## WReSe<sub>4</sub> in #59
DFT-LDA results
density of states within about 0.4 eV of the Fermi level: 0.383 states/eV per atom

## SrGaP in #62
r²SCAN results
lattice constant a: 7.270 Å
lattice constant b: 4.601 Å
lattice constant c: 8.728 Å
density: 4.284 g/cm³
mean distance to the nearest neighbour: 2.640 Å
shortest distance between two atoms: 2.454 Å

## (100)-oriented WRu<sub>3</sub> surface in #139, 7.6 Å slab
GGA-PBEsol results
surface energy: 3.49 J/m2

## Mg<sub>2</sub>Rh<sub>5</sub>NiB<sub>2</sub> in #127, neutral missing Ni atom (VNi), simulation box of 40 atoms
HISS results
density of states within about 0.4 eV of the Fermi level: 0.258 states/eV per atom
spin polarisation near the Fermi level: -4.74 %
largest spin moment on one atom: 1.478 μB